DFT results

According to HSE03, wolframite NbInO$_4$ (+1.5% uniaxial strain along [010]) has a theoretical E$_{gap}$ of 4.52 eV.
According to AK13, TaGa$_2$SbO$_8$ in No. 65 (at 3 GPa) has a theoretical E$_{gap}$ of 2.61 eV.